Calculated properties

hexagonal Ru3Ir [P63/mmc, hexagonal], Fe on the Ru site, 1 of 18 replaced by HSE06 -> ΔE_sub 0.1 eV
delta′-niobium nitride, Hf on the Nb site, 1 of 18 replaced by MACE-MPA-0 (machine-learned potential) -> ΔE_sub -1.3 eV